[r²SCAN+U+rVV10] Mg2CrBr6 (C2/m): mean spins with what they induce (Cr) = 4 μB
[r²SCAN+U] LaMn3Cr4O12 (Im-3): mean spins with what they induce (Mn) = 4 μB, mean spins with what they induce (Cr) = 3 μB